Simulation summary

With r2SCAN+rVV10, we obtain for Zr6CdN4 in Cmcm a K0 of 190 GPa.